First-principles data

## RbTlGeS3 (C2/m)
r2SCAN+rVV10 results
principal EFG component Vzz at the Ge site: 7.22 ×10²¹ V/m²
EFG asymmetry parameter η at the Ge site: 0.91
size of the Ge NMR quadrupolar coupling CQ: 34.2 MHz
highest-frequency Ge NQR line: 5.30 MHz

## BaCrTeO6 (C2)
r2SCAN meta-GGA results
principal EFG component Vzz at the Ba site: -11.2 ×10²¹ V/m²
EFG asymmetry parameter η at the Ba site: 0.21
size of the Ba NMR quadrupolar coupling CQ: 64.1 MHz
highest-frequency Ba NQR line: 32.3 MHz
principal EFG component Vzz at the Cr site: -7.78 ×10²¹ V/m²
EFG asymmetry parameter η at the Cr site: 0.05